According to rSCAN, Pt2B in Fm-3m (remark: doubtful: it includes the strain energy of another functional's geometry) has an energy relative to the Pnnm structure of 53.38 meV/atom. At the DFT (LDA) level, CaCl2 in P42/mnm shows an energy relative to the Pnnm structure of 4.25 meV/atom.